Simulation summary

According to r²SCAN+rVV10//rev-vdW-DF2, BH* on Ir(100) (1.19 nm² cell) (remark: at best metastable in rev-vdW-DF2) has an E_form per adsorbate (mean, 23.5 nm⁻², reference states BH3(g), H2(g)) of -1.69 eV.
At the rev-vdW-DF2 level, NH2 adsorbed on the η2-phase CuAl (001) surface, Al/Cu-terminated, in the b < c < a cell setting (1.23 nm² cell) (remark: not checked against measurements; the surface itself rearranges) shows an E_form per adsorbate (mean, 4.1 nm⁻², reference states NH3(g), H2(g)) of -0.99 eV, an E_form per adsorbate (mean, 5.7 nm⁻², reference states NH3(g), H2(g)) of -0.92 eV and an E_form per adsorbate (mean, 8.1 nm⁻², reference states NH3(g), H2(g)) of -0.81 eV.
According to RPBE//rev-vdW-DF2, Ru/RuAl(110) adlayer system with atomic Ru on the mixed Al/Ru termination (1.01 nm² cell) (remark: not checked against measurements; lies above a mixture of thinner and denser layers in rev-vdW-DF2) has an average formation energy per adsorbate with respect to solid Ru, 3.9 adsorbates/nm² of 0.95 eV, an average formation energy per adsorbate with respect to solid Ru, 9.9 adsorbates/nm² of 0.65 eV, an average formation energy per adsorbate with respect to solid Ru, 11.8 adsorbates/nm² of 0.56 eV and an average formation energy per adsorbate with respect to solid Ru, 13.8 adsorbates/nm² of 0.49 eV.
According to rev-vdW-DF2, an adlayer of acac on Al/Cu-terminated θ-CuAl2(101) (1.88 nm² cell, acac: acetylacetonate) (remark: not checked against measurements; the surface itself rearranges; at best metastable in rev-vdW-DF2) has a coverage-dependent average formation energy per adsorbate, θ = 3.7 nm⁻², relative to CH4, H2O and H2 in the gas phase of 3.87 eV.
According to RPBE//rev-vdW-DF2, the acac-covered Al-terminated Ni2Al3(10-11) surface (1.93 nm² cell, acac: acetylacetonate) (remark: not checked against measurements; the surface itself rearranges; at best metastable in rev-vdW-DF2; a forced packing, past saturation) has a coverage-dependent average formation energy per adsorbate, θ = 4.7 nm⁻², relative to CH4, H2O and H2 in the gas phase of 6.65 eV.
At the optB88-vdW//rev-vdW-DF2 level, SiH* on Rh(100) (1.16 nm² cell) (remark: a forced packing, past saturation) shows an E_form per adsorbate (mean, 14.6 nm⁻², reference states SiH4(g), H2(g)) of -1.47 eV.